Relaxed structures from a DFT study of Zr on Si's site at the perfect 60° dislocation in Si (Fd-3m)

They can include metastable forms and reference structures, such as a clean host or a free molecule. Learned potentials proposed many of the starting structures, and made any amorphous part.

The defect in the dipole's cell (Si575Zr, charge +2), relaxed in r2SCAN:
576
Lattice="18.2425 -18.9558 -1.0481 21.6862 18.9558 0.6063 0 0 15.3992" pbc="T T T"
Si 23.817 -0.384 -0.189
Si 25.963 0.472 -0.208
Si 17.615 -2.761 -0.065
Si 19.821 -16.2 0.011
Si 22.106 -15.399 0.023
Si 20.048 -6.714 0.05
Si 22.26 -5.913 0.048
Si 15.464 -3.601 0.003
Si 22.097 -3.548 -0.036
Si 24.303 -2.712 -0.028
Si 15.476 -15.421 0.07
Si 15.633 -13.072 0.137
Si 22.274 -13.028 0.072
Si 24.548 -12.261 0.113
Si 17.842 -12.246 0.089
Si 17.89 -9.885 0.107
Si 24.594 -9.862 0.109
Si 20.102 -9.079 0.081
Si 13.486 -6.851 0.144
Si 26.838 -6.623 0.123
Si 15.629 -5.958 0.083
Si 29.053 -3.266 0.145
Si 11.295 -3.176 0.14
Si 13.52 -9.174 0.172
Si 26.851 -9.057 0.17
Si 29.099 -5.748 0.192
Si 11.318 -9.928 0.339
Si 10.887 -0.929 0.33
Si 31.545 -2.591 0.381
Si 9.127 -6.144 0.479
Si 38.795 -0.425 0.517
Si 32.17 -0.255 0.541
Si 6.914 -6.794 0.604
Si 9.142 -3.859 0.592
Si 34.473 0.455 0.564
Zr 29.4 -0.232 0.685
Si 34.93 2.775 0.743
Si 4.993 -2.75 0.757
Si 30.722 3.703 0.867
Si 32.988 6.711 0.874
Si 5.434 -0.412 0.97
Si 7.707 0.313 1.039
Si 1.145 0.41 0.975
Si 30.771 6.01 0.996
Si 8.396 2.624 1.134
Si 28.6 9.856 1.135
Si 28.749 2.471 1.157
Si 10.837 3.297 1.342
Si 10.838 5.753 1.296
Si 26.464 6.773 1.324
Si 13.085 9.071 1.317
Si 26.41 9.099 1.302
Si 24.308 13.054 1.347
Si 17.672 5.916 1.432
Si 24.303 5.928 1.388
Si 13.09 6.643 1.36
Si 19.886 6.71 1.428
Si 19.836 9.074 1.4
Si 15.342 9.869 1.376
Si 22.049 9.874 1.373
Si 22.099 12.234 1.396
Si 15.392 12.264 1.378
Si 17.667 13.024 1.416
Si 24.463 15.409 1.422
Si 15.615 2.73 1.494
Si 22.312 2.753 1.533
Si 17.826 3.55 1.512
Si 24.475 3.577 1.466
Si 17.832 15.392 1.47
Si 20.119 16.188 1.478
Si 13.965 -0.455 1.673
Si 20.524 -0.407 1.72
Si 16.104 0.392 1.661
Si 22.703 0.412 1.727
Si 27.106 -0.082 1.846
Si 18.757 -15.396 1.945
Si 18.745 -3.563 1.877
Si 25.549 -3.419 1.928
Si 14.367 -2.806 1.921
Si 20.931 -2.753 1.866
Si 16.518 -16.233 1.971
Si 18.932 -13.033 2.003
Si 21.172 -12.227 1.997
Si 21.226 -9.854 2.006
Si 16.791 -9.096 2.034
Si 23.467 -9.056 2.023
Si 16.732 -6.742 2.009
Si 23.432 -6.666 1.986
Si 18.918 -5.924 1.965
Si 25.674 -5.828 2.026
Si 12.355 -3.913 2.045
Si 27.81 -2.5 2.036
Si 14.568 -12.261 2.068
Si 14.606 -9.925 2.095
Si 27.973 -9.908 2.112
Si 30.234 -6.601 2.145
Si 12.427 -6.196 2.119
Si 32.523 -5.864 2.246
Si 10.228 -9.184 2.298
Si 32.648 -3.475 2.31
Si 10.223 -6.881 2.362
Si 34.995 -2.754 2.356
Si 5.866 -5.971 2.549
Si 8.124 -2.951 2.549
Si 35.499 -0.423 2.457
Si 37.77 0.385 2.454
Si 31.044 0.684 2.53
Si 5.939 -3.644 2.652
Si 33.923 3.618 2.689
Si 10.841 -0.898 2.775
Si 31.718 2.919 2.789
Si 34.046 5.941 2.782
Si 2.19 -0.401 2.901
Si 4.476 0.405 2.937
Si 8.563 -0.668 2.96
Si 4.952 2.744 2.996
Si 29.712 6.781 2.955
Si 29.692 9.091 3.024
Si 7.297 3.471 3.061
Si 7.419 5.864 3.094
Si 27.765 3.481 3.15
Si 27.595 5.863 3.16
Si 9.707 6.609 3.198
Si 11.961 9.915 3.222
Si 25.319 9.91 3.214
Si 12.143 2.63 3.321
Si 14.281 5.884 3.305
Si 16.516 6.697 3.344
Si 23.193 6.721 3.309
Si 16.48 9.077 3.31
Si 23.139 9.076 3.289
Si 18.72 9.862 3.324
Si 18.775 12.23 3.338
Si 25.351 12.241 3.257
Si 21.016 13.028 3.331
Si 25.576 2.819 3.42
Si 14.389 3.5 3.382
Si 21.176 3.56 3.439
Si 21.005 5.918 3.359
Si 21.192 15.389 3.393
Si 23.437 16.215 3.372
Si 12.681 0.31 3.502
Si 18.988 2.752 3.458
Si 17.21 -0.418 3.627
Si 19.376 0.405 3.62
Si 23.864 -0.393 3.694
Si 15.479 -3.598 3.848
Si 22.101 -3.548 3.81
Si 17.627 -2.761 3.792
Si 24.317 -2.725 3.839
Si 26.006 0.512 3.776
Si 19.82 -16.198 3.861
Si 15.47 -15.426 3.903
Si 22.102 -15.392 3.871
Si 22.272 -13.024 3.92
Si 17.842 -12.248 3.934
Si 20.101 -9.079 3.928
Si 20.046 -6.714 3.894
Si 15.637 -5.953 3.938
Si 22.261 -5.914 3.896
Si 11.215 -3 3.852
Si 15.631 -13.073 3.973
Si 24.545 -12.257 3.958
Si 17.888 -9.887 3.953
Si 24.594 -9.861 3.956
Si 26.85 -9.057 4.014
Si 13.508 -6.871 4.048
Si 26.845 -6.626 3.971
Si 29.096 -5.737 4.037
Si 29.11 -3.276 3.999
Si 13.54 -9.181 4.052
Si 11.335 -9.905 4.197
Si 31.541 -2.629 4.227
Si 9.134 -6.106 4.312
Si 32.195 -0.322 4.283
Si 6.922 -6.776 4.439
Si 9.133 -3.806 4.412
Si 38.804 -0.429 4.372
Si 34.484 0.408 4.386
Si 5.017 -2.75 4.622
Si 34.931 2.739 4.57
Si 33.01 6.745 4.738
Si 1.133 0.414 4.819
Si 30.786 3.793 4.775
Si 5.533 -0.423 4.86
Si 30.796 6.085 4.865
Si 7.876 0.293 4.976
Si 8.43 2.631 4.995
Si 28.602 9.868 4.968
Si 26.464 6.759 5.054
Si 26.415 9.091 5.088
Si 28.708 2.922 5.248
Si 10.853 3.306 5.2
Si 10.845 5.757 5.15
Si 24.299 5.943 5.232
Si 13.095 6.646 5.21
Si 13.088 9.073 5.167
Si 15.344 9.87 5.226
Si 22.05 9.875 5.221
Si 22.1 12.236 5.247
Si 15.394 12.264 5.23
Si 24.312 13.055 5.203
Si 15.604 2.731 5.34
Si 24.45 3.598 5.324
Si 17.669 5.914 5.282
Si 19.883 6.71 5.279
Si 19.835 9.075 5.25
Si 17.669 13.02 5.267
Si 17.841 15.386 5.324
Si 24.477 15.412 5.284
Si 20.122 16.185 5.328
Si 22.3 2.756 5.375
Si 17.821 3.546 5.361
Si 13.833 -0.497 5.495
Si 15.999 0.382 5.494
Si 20.524 -0.411 5.561
Si 22.683 0.413 5.562
Si 18.752 -3.567 5.729
Si 20.936 -2.755 5.716
Si 27.247 -0.326 5.699
Si 16.509 -16.232 5.816
Si 18.751 -15.402 5.796
Si 21.165 -12.238 5.848
Si 23.413 -6.699 5.835
Si 18.927 -5.926 5.815
Si 12.284 -3.737 5.808
Si 25.536 -3.504 5.794
Si 14.371 -2.805 5.759
Si 18.925 -13.04 5.853
Si 14.594 -12.273 5.921
Si 21.215 -9.868 5.855
Si 16.801 -9.093 5.885
Si 23.454 -9.079 5.873
Si 16.743 -6.738 5.859
Si 12.384 -6.061 5.935
Si 25.647 -5.885 5.876
Si 27.785 -2.639 5.867
Si 14.629 -9.947 5.954
Si 27.973 -9.905 5.96
Si 30.232 -6.602 5.99
Si 10.237 -9.145 6.143
Si 32.524 -5.872 6.104
Si 10.219 -6.843 6.204
Si 32.656 -3.487 6.151
Si 35 -2.759 6.207
Si 35.511 -0.43 6.298
Si 37.778 0.382 6.31
Si 31.402 0.641 6.253
Si 5.885 -5.969 6.399
Si 8.186 -2.953 6.42
Si 29.116 0.862 6.388
Si 5.984 -3.637 6.513
Si 33.997 3.628 6.532
Si 31.812 2.932 6.63
Si 34.074 5.952 6.63
Si 2.167 -0.399 6.734
Si 4.435 0.416 6.748
Si 4.949 2.749 6.837
Si 29.703 6.848 6.809
Si 8.763 -0.725 6.916
Si 7.296 3.485 6.9
Si 7.417 5.873 6.938
Si 29.699 9.146 6.873
Si 27.505 6.144 7.023
Si 9.705 6.615 7.045
Si 25.34 9.876 7.046
Si 27.572 3.86 7.051
Si 23.144 9.084 7.139
Si 11.962 9.917 7.071
Si 25.371 12.221 7.098
Si 12.147 2.601 7.181
Si 25.55 2.791 7.249
Si 14.389 3.492 7.237
Si 14.28 5.878 7.158
Si 21.012 5.92 7.207
Si 16.515 6.694 7.195
Si 23.198 6.734 7.159
Si 16.479 9.075 7.16
Si 18.719 9.86 7.176
Si 18.772 12.228 7.191
Si 21.013 13.025 7.181
Si 21.186 15.385 7.244
Si 23.424 16.215 7.218
Si 18.987 2.754 7.306
Si 21.173 3.561 7.288
Si 17.2 -0.414 7.443
Si 12.746 0.286 7.425
Si 23.808 -0.402 7.515
Si 19.372 0.405 7.452
Si 25.948 0.443 7.509
Si 17.618 -2.755 7.634
Si 19.823 -16.203 7.713
Si 22.107 -15.401 7.723
Si 20.044 -6.72 7.748
Si 22.255 -5.923 7.747
Si 15.468 -3.593 7.702
Si 22.096 -3.558 7.662
Si 24.305 -2.737 7.681
Si 15.481 -15.431 7.764
Si 15.638 -13.08 7.834
Si 22.272 -13.032 7.772
Si 24.545 -12.266 7.811
Si 17.843 -12.249 7.787
Si 17.889 -9.889 7.805
Si 24.591 -9.871 7.808
Si 20.099 -9.083 7.78
Si 13.497 -6.83 7.842
Si 26.84 -6.643 7.822
Si 15.638 -5.946 7.782
Si 29.096 -3.304 7.847
Si 11.295 -3.173 7.84
Si 13.54 -9.148 7.871
Si 26.847 -9.069 7.867
Si 29.094 -5.754 7.89
Si 11.341 -9.878 8.039
Si 10.886 -0.925 8.029
Si 31.539 -2.632 8.065
Si 9.127 -6.139 8.178
Si 38.809 -0.429 8.236
Si 32.238 -0.326 8.185
Si 34.51 0.397 8.239
Si 6.914 -6.785 8.303
Si 9.142 -3.855 8.29
Si 34.95 2.733 8.426
Si 4.993 -2.753 8.456
Si 30.798 3.844 8.577
Si 33.025 6.773 8.574
Si 5.429 -0.414 8.671
Si 7.704 0.311 8.738
Si 1.153 0.407 8.685
Si 30.812 6.128 8.693
Si 29.05 0.9 8.84
Si 8.395 2.623 8.833
Si 28.596 9.866 8.833
Si 28.641 3.151 8.957
Si 10.837 3.297 9.041
Si 10.837 5.752 8.995
Si 26.432 6.821 8.991
Si 13.086 9.068 9.016
Si 26.397 9.133 8.985
Si 24.314 13.042 9.041
Si 17.675 5.921 9.133
Si 24.29 5.939 9.084
Si 13.091 6.642 9.059
Si 19.889 6.713 9.128
Si 19.839 9.077 9.101
Si 15.344 9.863 9.079
Si 22.052 9.878 9.072
Si 22.1 12.236 9.096
Si 15.395 12.255 9.083
Si 17.669 13.018 9.121
Si 24.465 15.4 9.121
Si 15.618 2.734 9.195
Si 22.293 2.753 9.229
Si 17.829 3.555 9.213
Si 24.442 3.587 9.159
Si 17.84 15.385 9.179
Si 20.124 16.185 9.184
Si 13.966 -0.449 9.374
Si 20.513 -0.411 9.417
Si 27.177 -0.294 9.445
Si 16.104 0.396 9.363
Si 22.683 0.41 9.417
Si 18.756 -15.401 9.646
Si 18.745 -3.566 9.575
Si 25.533 -3.497 9.638
Si 14.371 -2.8 9.621
Si 20.929 -2.757 9.562
Si 16.52 -16.238 9.67
Si 18.928 -13.039 9.703
Si 21.166 -12.237 9.697
Si 21.216 -9.868 9.706
Si 16.795 -9.096 9.734
Si 23.454 -9.078 9.722
Si 16.734 -6.742 9.709
Si 23.414 -6.698 9.684
Si 18.918 -5.926 9.664
Si 25.648 -5.88 9.721
Si 12.359 -3.903 9.745
Si 27.773 -2.606 9.698
Si 14.578 -12.26 9.764
Si 14.612 -9.923 9.793
Si 27.971 -9.915 9.811
Si 30.228 -6.617 9.839
Si 12.435 -6.185 9.819
Si 10.237 -9.158 10
Si 32.518 -5.879 9.953
Si 32.638 -3.494 9.994
Si 31.157 0.709 9.993
Si 10.229 -6.86 10.064
Si 34.984 -2.76 10.058
Si 8.125 -2.951 10.249
Si 35.49 -0.429 10.166
Si 37.763 0.38 10.17
Si 5.867 -5.971 10.252
Si 5.94 -3.644 10.354
Si 31.756 2.937 10.444
Si 33.958 3.618 10.361
Si 10.841 -0.894 10.475
Si 34.058 5.948 10.47
Si 2.19 -0.406 10.611
Si 4.476 0.403 10.643
Si 8.563 -0.668 10.659
Si 4.95 2.742 10.698
Si 29.718 6.83 10.663
Si 29.7 9.13 10.73
Si 7.295 3.468 10.761
Si 7.417 5.86 10.794
Si 27.61 3.765 10.943
Si 27.54 6.075 10.901
Si 9.705 6.605 10.898
Si 11.96 9.907 10.923
Si 25.321 9.907 10.926
Si 12.143 2.632 11.021
Si 14.282 5.886 11.006
Si 16.518 6.697 11.047
Si 23.193 6.729 11.012
Si 16.481 9.078 11.014
Si 23.139 9.081 10.992
Si 18.722 9.861 11.028
Si 18.776 12.23 11.043
Si 25.352 12.238 10.962
Si 21.018 13.027 11.035
Si 25.542 2.804 11.096
Si 14.391 3.502 11.083
Si 21.178 3.562 11.144
Si 21.007 5.919 11.061
Si 21.193 15.387 11.1
Si 23.439 16.208 11.075
Si 12.682 0.312 11.203
Si 18.99 2.754 11.161
Si 17.211 -0.416 11.329
Si 19.376 0.406 11.32
Si 26.03 0.487 11.334
Si 23.877 -0.389 11.359
Si 15.481 -3.596 11.548
Si 22.095 -3.553 11.509
Si 17.629 -2.759 11.491
Si 24.307 -2.732 11.523
Si 19.815 -16.201 11.564
Si 15.465 -15.431 11.598
Si 22.098 -15.395 11.573
Si 22.268 -13.028 11.621
Si 17.838 -12.252 11.635
Si 20.098 -9.083 11.629
Si 20.044 -6.718 11.595
Si 15.64 -5.95 11.638
Si 22.257 -5.92 11.594
Si 11.217 -2.995 11.553
Si 15.627 -13.077 11.673
Si 24.542 -12.263 11.659
Si 17.886 -9.89 11.654
Si 24.588 -9.87 11.656
Si 13.548 -9.175 11.749
Si 26.844 -9.071 11.716
Si 13.512 -6.866 11.747
Si 26.832 -6.646 11.669
Si 29.082 -5.761 11.731
Si 29.073 -3.314 11.675
Si 11.343 -9.893 11.894
Si 31.487 -2.644 11.895
Si 32.023 -0.313 11.946
Si 9.137 -6.1 12.017
Si 34.377 0.416 12.049
Si 6.925 -6.769 12.147
Si 9.135 -3.801 12.116
Si 38.788 -0.428 12.088
Si 5.019 -2.751 12.325
Si 34.924 2.734 12.254
Si 30.835 3.813 12.441
Si 33.026 6.759 12.427
Si 1.123 0.413 12.528
Si 5.537 -0.424 12.562
Si 30.815 6.103 12.554
Si 7.879 0.292 12.677
Si 8.43 2.63 12.695
Si 28.605 9.877 12.683
Si 26.45 6.809 12.841
Si 26.408 9.128 12.834
Si 28.7 3.115 12.875
Si 10.853 3.306 12.901
Si 10.844 5.757 12.851
Si 24.299 5.945 12.934
Si 13.094 6.645 12.912
Si 13.087 9.072 12.869
Si 15.343 9.87 12.932
Si 22.051 9.874 12.926
Si 22.102 12.234 12.95
Si 15.391 12.265 12.935
Si 24.315 13.05 12.91
Si 15.604 2.731 13.042
Si 24.462 3.599 13.022
Si 17.67 5.913 12.984
Si 19.886 6.707 12.983
Si 19.837 9.073 12.953
Si 17.666 13.022 12.971
Si 17.829 15.39 13.028
Si 24.48 15.407 12.987
Si 20.114 16.186 13.033
Si 22.308 2.758 13.083
Si 17.822 3.544 13.064
Si 13.833 -0.498 13.196
Si 16 0.381 13.196
Si 22.703 0.418 13.245
Si 20.538 -0.407 13.256
Si 27.18 -0.317 13.311
Si 18.752 -3.566 13.43
Si 20.936 -2.753 13.414
Si 16.494 -16.231 13.518
Si 18.742 -15.403 13.497
Si 21.163 -12.238 13.548
Si 23.41 -6.698 13.535
Si 18.927 -5.925 13.516
Si 12.284 -3.74 13.509
Si 25.516 -3.501 13.487
Si 14.371 -2.807 13.459
Si 27.761 -2.621 13.533
Si 18.921 -13.041 13.553
Si 14.59 -12.274 13.621
Si 21.214 -9.869 13.556
Si 16.799 -9.094 13.586
Si 23.453 -9.079 13.573
Si 16.742 -6.738 13.561
Si 12.384 -6.065 13.636
Si 25.645 -5.882 13.572
Si 14.626 -9.949 13.654
Si 27.971 -9.904 13.662
Si 30.229 -6.598 13.684
Si 10.239 -9.152 13.843
Si 32.514 -5.854 13.804
Si 32.623 -3.457 13.833
Si 28.987 1.019 13.806
Si 10.219 -6.849 13.907
Si 34.972 -2.745 13.907
Si 35.412 -0.404 13.986
Si 37.721 0.39 14.009
Si 31.309 0.681 13.952
Si 5.884 -5.967 14.106
Si 8.186 -2.952 14.123
Si 5.985 -3.636 14.216
Si 34.002 3.626 14.216
Si 31.815 2.944 14.32
Si 34.068 5.948 14.324
Si 2.171 -0.399 14.433
Si 4.438 0.417 14.448
Si 4.95 2.75 14.538
Si 29.716 6.829 14.515
Si 8.766 -0.726 14.617
Si 7.296 3.485 14.602
Si 7.416 5.874 14.639
Si 29.704 9.13 14.579
Si 9.705 6.615 14.747
Si 27.534 6.081 14.771
Si 23.145 9.079 14.843
Si 11.959 9.918 14.775
Si 25.336 9.887 14.783
Si 25.369 12.228 14.815
Si 12.146 2.6 14.881
Si 25.594 2.812 14.94
Si 14.387 3.49 14.937
Si 27.694 3.781 14.873
Si 14.278 5.876 14.858
Si 21.013 5.916 14.911
Si 16.513 6.691 14.896
Si 23.202 6.726 14.866
Si 16.479 9.072 14.861
Si 18.718 9.858 14.876
Si 18.772 12.227 14.89
Si 21.012 13.024 14.882
Si 21.185 15.384 14.943
Si 23.423 16.217 14.917
Si 18.99 2.751 15.009
Si 21.18 3.555 14.994
Si 17.205 -0.417 15.143
Si 12.745 0.285 15.125
Si 19.383 0.402 15.15
